Calculated properties

Formula	Symmetry	Functional	Remark	Energy of mixing from ScInN2 and AlInN2 in the P2/m structure [meV/atom]
monoclinic scandium aluminum indium nitride ScAl2In3N6	P2/m, #10	GGA-PBEsol	doubtful: the cell and its end members may not have kept one structure	41.58